Simulation summary

RPBE//r²SCAN+rVV10 gives the reaction Sn* + 4 F* + 3 HCOOH(g) → Sn vacancy + SnF(HCOO)3(g) + 3 HF(g) at a top Sn atom (originally bonded to 5 O and 1 F) on fluorinated rutile SnO2(110), with 9.3 F per nm² (1.29 nm² cell) (remark: r2SCAN+rVV10 missed its lab check on which materials etch; sensitive to the slab's thickness) an overall reaction energy, normalized per atom removed of 2.76 eV. HSE06-D3(BJ)//r²SCAN+rVV10 predicts that the reaction Al* + 3 HCl(g) + 2 PEt3(g) → Al vacancy holding 3 H + AlCl3(PEt3)2(g) at a top Al atom (originally bonded to 3 O) on adsorbate-free α-Al2O3(0001) (1.37 nm² cell) (remark: not checked against measurements) has an overall reaction energy, normalized per atom removed of -3.84 eV. RPBE//r²SCAN+rVV10 gives the reaction Pd* + 2 Cl* + 2 PMe3(g) → Pd vacancy + PdCl2(PMe3)2(g) at a top Pd atom (originally bonded to 4 Cl) on α-phase PdCl2(110) (1.55 nm² cell) (remark: not checked against measurements) an overall reaction energy, normalized per atom removed of -1.50 eV. ωB97M-V//r²SCAN+rVV10 predicts that the reaction Sn* + 4 F* + NMe3(g) → Sn vacancy + SnF4(NMe3)(g) at a top Sn atom (originally bonded to 6 F) on SnF4(001) (1.65 nm² cell) (remark: not checked against measurements) has an overall reaction energy, normalized per atom removed of 2.74 eV. HSE06-D3(BJ)//r²SCAN+rVV10 gives the etch reaction HfF4(s) + 2 CH3CN(g) → HfF4(CH3CN)2(g) of bulk HfF4 in C2/c (remark: only r2SCAN+rVV10 has a lab check's verdict) an overall reaction energy, normalized per atom removed of 1.13 eV. ωB97M-V//r²SCAN+rVV10 gives the etch reaction CrF3(s) + 2 Hacac(g) → CrF(acac)2(g) + 2 HF(g) of CrF3 (bulk) in R-3c (remark: only r2SCAN+rVV10 has a lab check's verdict) an overall reaction energy, normalized per atom removed of 2.06 eV. rev-vdW-DF2//r²SCAN+rVV10 predicts that the etch reaction Ni(s) + 2 Htfac(g) → Ni(tfac)2(g) + H2(g) (tfac = trifluoroacetylacetonate) of bulk nickel in Fm-3m (remark: only r2SCAN+rVV10 has a lab check's verdict; another spin state is close in energy) has an overall reaction energy, normalized per atom removed of 0.50 eV. r²SCAN+rVV10 gives the reaction Zr* + 4 F* + SiBr4(g) → ZrF3Br(g) + SiFBr3(g) at the added Zr atom (originally bonded to 6 F) on β-ZrF4(100) bearing one additional ZrF4 unit (1.54 nm² cell) (remark: this method missed its lab check on which materials etch) an overall reaction energy, normalized per atom removed of 1.66 eV. RPBE//r²SCAN+rVV10 gives the etch reaction NiCl2(s) + 2 NH3(g) → Ni(NH2)2(g) + 2 HCl(g) of NiCl2 (bulk) in R-3m (remark: only r2SCAN+rVV10 has a lab check's verdict; another spin state is close in energy; its electronic state is in doubt) an overall reaction energy, normalized per atom removed of 2.75 eV. ωB97M-V//r²SCAN+rVV10 gives the etch reaction HfF4(s) + NH3(g) → HfF3(NH2)(g) + HF(g) of HfF4 (bulk) in C2/c (remark: only r2SCAN+rVV10 has a lab check's verdict) an overall reaction energy, normalized per atom removed of 3.91 eV. RPBE//r²SCAN+rVV10 predicts that the reaction Hf* + 4 F* + 2 HI(g) → Hf vacancy + HfF2I2(g) + 2 HF(g) at a top Hf atom (originally bonded to 6 F) on amorphous-state HfOF2 (1.39 nm² cell) (remark: r2SCAN+rVV10 missed its lab check on which materials etch; one site of one small amorphous model) has an overall reaction energy, normalized per atom removed of 1.48 eV. HSE06-D3(BJ)//r²SCAN+rVV10 gives the reaction Ni* + 2 F* + Ga(NMe2)3(g) → Ni vacancy + NiF(NMe2)(g) + GaF(NMe2)2(g) at a top Ni atom (originally bonded to 5 F) on NiF2(110) (1.20 nm² cell) (remark: r2SCAN+rVV10 missed its lab check on which materials etch) an overall reaction energy, normalized per atom removed of 4.71 eV. HSE06-D3(BJ)//r²SCAN+rVV10 gives the etch reaction MnCl2(s) + SMe2(g) → MnCl2(SMe2)(g) of MnCl2 (bulk) in R-3m (remark: only r2SCAN+rVV10 has a lab check's verdict) an overall reaction energy, normalized per atom removed of 1.47 eV. HSE06-D3(BJ)//r²SCAN+rVV10 predicts that the reaction Al* + 3 F* + NH3(g) → Al vacancy + AlF3(NH3)(g) at a top Al atom (originally bonded to 6 F) on sixfold-coordinated site on the α-AlF3 (01-12) surface (1.92 nm² cell) (remark: not checked against measurements) has an overall reaction energy, normalized per atom removed of 3.48 eV. ωB97M-V//r²SCAN+rVV10 predicts that the reaction La* + 3 Cl* + 2 Hdmae(g) → La vacancy + LaCl(dmae)2(g) + 2 HCl(g) (dmae = 2-dimethylaminoethoxide) at a top La atom (originally bonded to 8 Cl) on LaCl3(10-10) (1.96 nm² cell) (remark: r2SCAN+rVV10 missed its lab check on which materials etch) has an overall reaction energy, normalized per atom removed of 5.26 eV. rev-vdW-DF2//r²SCAN+rVV10 predicts that the reaction Hf* + 4 Cl* + 4 Htfac(g) → Hf vacancy + Hf(tfac)4(g) + 4 HCl(g) (tfac = trifluoroacetylacetonate) at a top Hf atom (originally bonded to 4 O and 3 Cl) on chlorinated monoclinic HfO2(-111), with 9.2 Cl per nm² (1.31 nm² cell) (remark: r2SCAN+rVV10 missed its lab check on which materials etch; includes the strain of a crowded layer; may include a rearrangement of the surface) has an overall reaction energy, normalized per atom removed of 0.03 eV.